{"compound": "InSnF₆", "space_group": "R3̄, #148", "method": "DFT (r2SCAN)", "spin polarisation of the current, negative for the minority spin [%]": 0.00, "lowest plasma frequency of any direction [eV]": 2.58, "highest plasma frequency of any direction [eV]": 2.83, "resistivity times mean free path [10⁻¹⁶ Ω m²]": 33.5, "resistivity times mean free path, along the best axis [10⁻¹⁶ Ω m²]": 30.4, "resistivity times mean free path, along the worst axis [10⁻¹⁶ Ω m²]": 35.3}
{"compound": "KTa₂RuTe₃", "space_group": "P2₁/m, #11", "method": "DFT (r2SCAN)", "spin polarisation of the current, negative for the minority spin [%]": 0.00, "lowest plasma frequency of any direction [eV]": 0.13, "highest plasma frequency in r2SCAN [eV]": 2.62, "resistivity times mean free path [10⁻¹⁶ Ω m²]": 77.1, "resistivity times mean free path, along the best axis [10⁻¹⁶ Ω m²]": 26.0, "root-mean-square Fermi velocity [10⁵ m/s]": 3.37}
{"compound": "Co₃Se₄", "space_group": "C2/m, #12", "method": "r²SCAN+rVV10", "spin polarisation of the current, negative for the minority spin [%]": 0.00, "root-mean-square Fermi velocity [10⁵ m/s]": 2.09, "lowest plasma frequency of any direction [eV]": 0.70, "resistivity times mean free path [10⁻¹⁶ Ω m²]": 165.0, "resistivity times mean free path, along the best axis [10⁻¹⁶ Ω m²]": 133.5, "resistivity times mean free path, along the worst axis [10⁻¹⁶ Ω m²]": 217.0}
{"compound": "Zr₂GaC", "space_group": "P6₃/mmc, #194", "method": "DFT (r2SCAN)", "spin polarisation of the current, negative for the minority spin [%]": 0.00, "lowest plasma frequency of any direction [eV]": 1.93, "highest plasma frequency of any direction [eV]": 4.61, "resistivity times mean free path [10⁻¹⁶ Ω m²]": 19.1, "resistivity times mean free path, along the best axis [10⁻¹⁶ Ω m²]": 14.2, "resistivity times mean free path, along the worst axis [10⁻¹⁶ Ω m²]": 62.3}
{"compound": "Ni2Si", "space_group": "P-62m", "method": "DFT (r2SCAN)", "spin polarisation of the current, negative for the minority spin [%]": 0.00, "lowest plasma frequency of any direction [eV]": 3.57, "highest plasma frequency of any direction [eV]": 4.80, "resistivity times mean free path [10⁻¹⁶ Ω m²]": 14.8, "resistivity times mean free path, along the best axis [10⁻¹⁶ Ω m²]": 9.5, "resistivity times mean free path, along the worst axis [10⁻¹⁶ Ω m²]": 20.4}
{"compound": "Cu9Au5", "space_group": "R-3m", "method": "DFT (r2SCAN)", "spin polarisation of the current, negative for the minority spin [%]": 0.00, "lowest plasma frequency of any direction [eV]": 6.37, "highest plasma frequency of any direction [eV]": 6.99, "resistivity times mean free path [10⁻¹⁶ Ω m²]": 9.7, "resistivity times mean free path, along the best axis [10⁻¹⁶ Ω m²]": 9.0, "resistivity times mean free path, along the worst axis [10⁻¹⁶ Ω m²]": 11.3}
{"compound": "SiP₂", "space_group": "Pnnm, #58", "method": "DFT (r2SCAN)", "spin polarisation of the current, negative for the minority spin [%]": 0.00, "lowest plasma frequency of any direction [eV]": 2.63, "highest plasma frequency of any direction [eV]": 4.28, "resistivity times mean free path [10⁻¹⁶ Ω m²]": 31.4, "resistivity times mean free path, along the best axis [10⁻¹⁶ Ω m²]": 23.2, "resistivity times mean free path, along the worst axis [10⁻¹⁶ Ω m²]": 53.0}
{"compound": "Ba₂CdNbO₆", "space_group": "Fm3̄m, #225", "method": "DFT (r2SCAN)", "spin polarisation of the current, negative for the minority spin [%]": -96, "lowest plasma frequency of any direction [eV]": 2.49, "highest plasma frequency of any direction [eV]": 2.49, "resistivity times mean free path [10⁻¹⁶ Ω m²]": 31.3, "resistivity times mean free path, along the best axis [10⁻¹⁶ Ω m²]": 31.3, "resistivity times mean free path, along the worst axis [10⁻¹⁶ Ω m²]": 31.3}